{"formula": "As3 Li1 O8", "sg": "C2/m, no. 12", "case": "+3% biaxial strain in (001), no Poisson relaxation", "xc": "GGA-PBEsol", "remark": "doubtful: two programs disagree under PBEsol", "energy relative to the unstrained cell [meV/atom]": 14.41}
{"formula": "La1 Mg3 Zr2", "sg": "P4/mmm, no. 123", "xc": "LDA", "theoretical band gap [eV]": 0.00}
{"formula": "Cl1 I2 Li3", "sg": "Imm2, no. 44", "xc": "r²SCAN", "hole mass (harmonic mean over directions) [m_e]": 1.109}
{"formula": "As1 Sb1 Sc2", "sg": "R-3m, no. 166", "xc": "HSE", "density of states within about 0.4 eV of the Fermi level [states/eV per atom]": 0.124}
{"formula": "Fe1 Ge1 Pb1", "sg": "P4/mbm, no. 127", "xc": "r²SCAN", "volume [Å³/atom]": 19.0}
{"formula": "Al1 As1 Cd1 Te1", "sg": "R3m, no. 160", "xc": "MS2", "remark": "doubtful: it includes the strain energy of another functional's geometry", "energy of formation [eV/atom]": -0.39}
{"formula": "Pb5 Se4 Te1", "sg": "P-3m1, no. 164", "xc": "r²SCAN", "theoretical smallest direct gap [eV]": 1.073}
{"formula": "Ni1 Pd1 Si4 Ti2", "sg": "Pm, no. 6", "case": "-3.6% [010] uniaxial strain, lateral dimensions fixed", "xc": "GGA-PBEsol", "theoretical band gap [eV]": 0.00}
{"formula": "lead iron tantalate", "sg": "Pmm2, no. 25", "xc": "r²SCAN", "remark": "not the ground state", "volume [Å³/atom]": 13.2}
{"formula": "As2 B7 N3 Sb2", "sg": "P1, no. 1", "xc": "r²SCAN", "volume [Å³/atom]": 11.1}
{"formula": "CaMgPH", "sg": "P63mc", "xc": "MACE-MPA-0 (machine-learned potential)", "lowest optical phonon at the zone centre (negative if imaginary) [cm⁻¹]": 109.0}
{"formula": "CsCl-type iron monoaluminide", "case": "+2% [110] uniaxial strain, lateral dimensions fixed", "xc": "GGA-PBEsol", "mean distance to the nearest neighbour [Å]": 2.464, "shortest distance from Al to its first shell of neighbours [Å]": 2.464, "longest distance from Al to its first shell of neighbours [Å]": 2.497}
{"formula": "Mg4 S1 Se1 Te2", "sg": "Ama2, no. 40", "xc": "PET-MAD-S 1.6 (machine-learned potential)", "bulk modulus [GPa]": 43}
{"formula": "HfSn3S6Se2", "sg": "P3m1", "xc": "r2SCAN+rVV10", "lattice constant a [Å]": 3.694, "lattice constant c [Å]": 24.15, "density [g/cm³]": 5.151, "mean distance to the nearest neighbour [Å]": 2.598}
{"formula": "Ga2B3As3Sb2", "sg": "Imm2", "xc": "r²SCAN", "theoretical band gap [eV]": 0.00}
{"formula": "Ga2 O2 Ti5 Zr1", "sg": "Amm2, no. 38", "xc": "r2SCAN+D3(BJ)-ATM", "density of states within about 0.2 eV of the Fermi level [states/eV per atom]": 0.597}
{"formula": "In2 N1 Sc6", "sg": "Fm-3m, no. 225", "case": "(111) plane strained biaxially by +3%", "xc": "rSCAN", "density of states within about 0.2 eV of the Fermi level [states/eV per atom]": 1.012}
{"formula": "ScNi2B2C", "sg": "I4/mmm", "xc": "GGA-PBEsol", "bulk modulus [GPa]": 214}
{"formula": "tetragonal calcium titanate", "sg": "I4/mcm, no. 140", "case": "-1.5% [001] uniaxial strain", "xc": "GGA-PBEsol", "remark": "doubtful", "mean electron mass [m_e]": 0.72}
{"formula": "tetragonal yttrium disilicide", "xc": "rVV10+SOC", "density of states within about 0.4 eV of the Fermi level [states/eV per atom]": 0.422}
{"formula": "Fe3 Ni1 S6", "sg": "R-3, no. 148", "xc": "PET-OMat-S (machine-learned potential)", "volume [Å³/atom]": 15.1}
{"formula": "Bi1 Br6 Ca1 Cs1", "sg": "P-31m, no. 162", "xc": "PET-OMAD-S (machine-learned potential)", "shear modulus (Hill average) [GPa]": 2.89, "Young's modulus (Hill average) [GPa]": 7.69, "highest zone-centre vibration of the computed cell [cm⁻¹]": 253.1, "energy relative to the P312 order [meV/atom]": 54.04, "Poisson's ratio (Hill average)": 0.330}
{"formula": "C10H10Cl2HgN6O2", "sg": "P-1, no. 2", "case": "under 6 GPa", "xc": "r2SCAN+D3(BJ)", "remark": "without LO-TO splitting", "top optical phonon [cm-1]": 3510}
{"formula": "Mo5 Ta2", "sg": "C2/m, no. 12", "xc": "r2SCAN+rVV10", "volume [Å³/atom]": 16.1}
{"formula": "Ge2 Te4 Ti1", "sg": "C2/m, no. 12", "xc": "GAM", "energy of formation [eV/atom]": -0.04}
{"formula": "Cs1 Sc1 Te2", "sg": "P6_3/mmc, no. 194", "xc": "LDA", "theoretical band gap [eV]": 0.63}
{"formula": "Co4Al3Si", "sg": "P4/mmm", "case": "at 2.5 GPa", "xc": "PET-OMat-S (machine-learned potential)", "volume [Å³/atom]": 11.2}
{"formula": "Co2 Fe2 Pd1", "sg": "C2/m, no. 12", "xc": "PBEsol+DMFT", "largest lasting moment of a d shell in the paramagnet [μB]": 2.338, "largest instantaneous moment of a d shell [μB]": 2.640}
{"formula": "Ca2CeIr", "sg": "Cmcm", "xc": "HSE", "theoretical band gap [eV]": 0.00}
{"formula": "Se2 Zr3", "sg": "I4/mmm, no. 139", "xc": "HSE06+D3(BJ)", "remark": "without LO-TO splitting", "top optical phonon [cm-1]": 265}
{"formula": "Al2 Ca1 O6 Si1", "sg": "Cc, no. 9", "xc": "HSE", "lattice constant a [Å]": 9.648, "lattice constant b [Å]": 8.642, "lattice constant c [Å]": 5.273, "density [g/cm³]": 3.429, "mean distance to the nearest neighbour [Å]": 1.763, "β of the conventional cell [°]": 106.0, "lab value": "Al2 Ca1 O6 Si1 (Ca-Tschermaks (clinopyroxene), C2/c): density 3.438 g/cm³ (X-ray density)"}
{"formula": "Nb3VCr2Co2", "sg": "Cmcm", "xc": "r²SCAN", "volume [Å³/atom]": 13.7}